Simulation summary

α-In2Se3-type monolayer of Al2Se3 in its polar form, polar reference with the sixfold metal above the fourfold one, applied field given as D/ε0, vertical, positive upward, ions clamped | r2SCAN+rVV10 (remark: not checked against measurements) | perpendicular electronic 2D polarizability α2D/ε_0 (slope of potential step vs. external field) 7.83 Å
a CuInP2S6-type monolayer of CuBiP2S6 in its polar form, the polar form is taken with its dipole pointing up, in an applied vertical field D/ε0, positive upward, atoms held fixed | r2SCAN+rVV10 (remark: not checked against measurements) | perpendicular electronic 2D polarizability α2D/ε_0 (slope of potential step vs. external field) 5.21 Å